Computed values

At the harmonic transition-state theory on rev-vdW-DF2 level, SiI2CH2CHCH2(ads) → SiICH2CHCH2(ads) + I(ads) on Ni-terminated δ-Ni2Si(100) (axes b < a < c) (remark: this method missed its lab check on barriers) shows a decadic logarithm of the forward rate coefficient in s⁻¹ at 200 °C of 12.1, a decadic logarithm of the forward rate coefficient in s⁻¹ at 300 °C of 12.1, a decadic logarithm of the forward rate coefficient in s⁻¹ at 400 °C of 12.2 and a log10 of the reverse reaction rate per site in s⁻¹ at unit coverages and 300 °C of 9.4.
At the ωB97X-D3(BJ) level, gaseous Mo(CO)2(PF3)⁻ (doublet, anion of: dicarbonyl(trifluorophosphine)molybdenum) shows a centre-to-ligand Mo–C distance of 1.899 angstrom, an internuclear separation R(Mo–P) of 2.188 angstrom, an angle subtended at Mo by two C atoms of 85 degrees and a C-Mo-P bond angle of 83 degrees.
At the r2SCAN ΔSCF on r2SCAN+rVV10 geometries level, an F atom (bonded to W, and to Ti of the surface; F-W 2.15 Å, F-surface Ti 1.94 Å) of intact adsorbed WF6 on bare C54-TiSi2(001) (coverage 0.64 per nm²) (remark: its lab check passed, but had no case like this; the thin slab distorts; the surface is metastable, as it has a lower form; at best metastable, as a reacted form is lower) shows a F 1s BE (vs. EF, one-point calibration to experiment) of 684.56 eV.
At the r2SCAN+rVV10//rev-vdW-DF2 level, the reaction MoHCp(CO)3(g) + 1/4 CH3CH(CH3)OH(g) → Mo(s) + 1/4 CH3C(CH3)O(g) + 13/8 CH2CHCCH(g) + 3/2 CO2(g) (remark: this method missed its lab check, putting depositions too far uphill) shows a ΔEel for the reaction of 3.19 eV, a ΔG_rxn (200 °C, each gas at 1 bar) of 1.47 eV, a ΔG_rxn (300 °C, each gas at 1 bar) of 1.12 eV and a ΔG_rxn (400 °C, each gas at 1 bar) of 0.78 eV.
At the scalar-relativistic Hartree-Fock level, an isolated pair of neutral K and Tl atoms (lowest electronic state found, classical scattering by the repulsive part of the potential, by centre-of-mass energy) (remark: not checked against measurements) shows a diffusion cross-section Q⁽¹⁾ at E = 100 eV of 4.95 Å², a diffusion cross-section Q⁽¹⁾ at E = 300 eV of 2.95 Å², a diffusion cross-section Q⁽¹⁾ at E = 1000 eV of 1.58 Å² and a diffusion cross-section Q⁽¹⁾ at E = 3000 eV of 0.815 Å².
According to scalar-relativistic PBE0, a neutral Zn atom interacting with a neutral Se atom in vacuum (lowest-lying state found, classical elastic scattering, repulsive part of the interaction, vs. relative kinetic energy) (remark: not checked against measurements) has a diffusion cross-section Q⁽¹⁾ at E = 100 eV of 3.67 Å², a diffusion cross-section Q⁽¹⁾ at E = 300 eV of 2.34 Å², a diffusion cross-section Q⁽¹⁾ at E = 1000 eV of 1.32 Å² and a diffusion cross-section Q⁽¹⁾ at E = 3000 eV of 0.678 Å².
According to PBEsol ΔSCF on r2SCAN+rVV10 geometries, a surface O atom (bonded to H and 2 Al, and to O of the adsorbate; donating 2 H bonds to O; level with the adsorbate-free surface's top heavy atom) beside adsorbed atomic O on hydroxyl-covered (0001) face of alpha-Al2O3 bearing 15.3 bridged OH groups per square nanometre (adsorbed at an areal density of 0.73/nm²) has a binding energy Eb of the oxygen 1s level with respect to the vacuum level of the surface without adsorbates (calibrated to one measured line) of 538.11 eV and a XPS chemical shift of O 1s from the substrate component of 3.77 eV.
According to HISS, Hg on Ga's site in wurtzite GaN (P63mc) (net spin 1 μB at charge 0 and 0 μB at charge -1) (remark: such values missed their lab check) has a classical (Franck-Condon) emission energy for radiative electron capture at charge 0 of 2.43 eV, an E_abs for electron photoemission to the conduction band from q = -1 (vertical) of 3.56 eV, a vertical luminescence energy for valence-band hole capture, initial defect charge -1 of 0.50 eV and a vertical photoionization energy for hole emission from charge state 0 of 1.63 eV.